{"compound": "Sn2SrSb", "space_group": "P4/mmm, no. 123", "method": "r²SCAN+rVV10", "remark": "metallic, and in good metals electrons carry most of the heat", "B/G ratio": 2.28, "compressional wave velocity [km s⁻¹]": 3.40, "speed of sound (transverse waves) [km s⁻¹]": 1.78, "average sound speed v_avg [km s⁻¹]": 2.00, "Debye temp. [K]": 195, "minimum lattice thermal conductivity [W/(m K)]": 0.42}
{"compound": "PaLa3Sr2N6", "space_group": "C2/m, no. 12", "method": "r2SCAN", "B/G ratio": 1.90, "compressional wave velocity [km s⁻¹]": 5.23, "speed of sound (transverse waves) [km s⁻¹]": 2.91, "average sound speed v_avg [km s⁻¹]": 3.24, "Debye temp. [K]": 367, "minimum lattice thermal conductivity [W/(m K)]": 0.89}
{"compound": "Al3Rh2RuSc3", "space_group": "P-62m, no. 189", "method": "r2SCAN", "remark": "metallic, and in good metals electrons carry most of the heat", "B/G ratio": 4.36, "compressional wave velocity [km s⁻¹]": 5.35, "speed of sound (transverse waves) [km s⁻¹]": 2.24, "average sound speed v_avg [km s⁻¹]": 2.54, "Debye temp. [K]": 295, "minimum lattice thermal conductivity [W/(m K)]": 0.84}
{"compound": "Mg3Ag2F8", "space_group": "C2/m, no. 12", "method": "r2SCAN", "B/G ratio": 3.80, "compressional wave velocity [km s⁻¹]": 4.54, "speed of sound (transverse waves) [km s⁻¹]": 2.00, "average sound speed v_avg [km s⁻¹]": 2.26, "Debye temp. [K]": 283, "minimum lattice thermal conductivity [W/(m K)]": 0.84}